Calculated properties

With PBEsol+DMFT, we obtain for C2MoTa (P-6m2) (strained +6.75% in shear between [0001] and [11-20]) a largest lasting moment of a d shell in the paramagnet of 0.000 μB, a largest instantaneous moment of a d shell of 1.706 μB and a mass enhancement of the quasiparticles of 1.024.
With PBEsol+DMFT, we obtain for CaCu2O3 (Pmmn) (under uniaxial strain of -3% in the [100] direction) a largest lasting moment of a d shell in the paramagnet of 0.810 μB and a largest instantaneous moment of a d shell of 0.926 μB.
Calculations on CdFe8 (I4/mmm) with PBEsol+DMFT yield a largest lasting moment of a d shell in the paramagnet of 2.144 μB and a largest instantaneous moment of a d shell of 2.540 μB.
Calculations on HfMn2Ni9 (P4/mmm) with PBEsol+DMFT yield a largest lasting moment of a d shell in the paramagnet of 3.520 μB and a largest instantaneous moment of a d shell of 3.683 μB.
With PBEsol+DMFT, we obtain for Fe5Mn2Ti (I4/mmm) a largest lasting moment of a d shell in the paramagnet of 0.744 μB, a largest instantaneous moment of a d shell of 2.095 μB and a mass enhancement of the quasiparticles of 1.962.
Calculations on VTi5C6 (C2/m) with PBEsol+DMFT yield a largest lasting moment of a d shell in the paramagnet of 0.101 μB, a largest instantaneous moment of a d shell of 1.699 μB and a mass enhancement of the quasiparticles of 1.087.
Calculations on GeMn3 (Pm-3m) with PBEsol+DMFT yield a largest lasting moment of a d shell in the paramagnet of 1.917 μB and a largest instantaneous moment of a d shell of 2.609 μB.
With PBEsol+DMFT, we obtain for AgAl4Co2Ir (R-3m) (at the lattice parameters of IrCo2NiAl4) a largest lasting moment of a d shell in the paramagnet of 0.297 μB, a largest instantaneous moment of a d shell of 1.328 μB and a mass enhancement of the quasiparticles of 1.420.
With PBEsol+DMFT, we obtain for Co7IrTi8 (I4/mmm) (pressure: 12 GPa) a largest lasting moment of a d shell in the paramagnet of 0.613 μB, a largest instantaneous moment of a d shell of 1.617 μB and a mass enhancement of the quasiparticles of 1.627.
With PBEsol+DMFT, we obtain for CrCsTe2 (R3m) (pressure: 0.5 GPa) a largest lasting moment of a d shell in the paramagnet of 3.377 μB and a largest instantaneous moment of a d shell of 3.575 μB.
Calculations on As2GaNi7 (I4/mmm) with PBEsol+DMFT yield a largest lasting moment of a d shell in the paramagnet of 0.069 μB, a largest instantaneous moment of a d shell of 0.996 μB and a mass enhancement of the quasiparticles of 1.385.
With PBEsol+DMFT, we obtain for C3Lu2Mo2 (C2/m) a largest lasting moment of a d shell in the paramagnet of 0.052 μB, a largest instantaneous moment of a d shell of 1.722 μB and a mass enhancement of the quasiparticles of 1.051.